- zinc-blende SiC, complex formed by boron replacing carbon and a missing carbon atom (BC–VC), 3C polytype, charge 0, spin 1/2, about Cs symmetry, nucleus: C with 4 Si at 1.87 to 1.88 Å, 1.87 Å from the atom with the most spin, mean of 2 alike: r²SCAN on HSE06 geometries net spin on the atom (in its Voronoi cell) 0.034 electrons
- monoclinic HfO2, complex formed by niobium replacing hafnium and scandium replacing hafnium (NbHf–ScHf), charge -1, spin 1/2, about C1 symmetry, nucleus: Hf with 7 O at 2.05 to 2.25 Å, 3.4 Å from the atom with the most spin: hybrid DFT (HSE06) net spin on the atom (in its Voronoi cell) 0.006 electrons, net d spin on the atom (in its PAW sphere) 0.005 electrons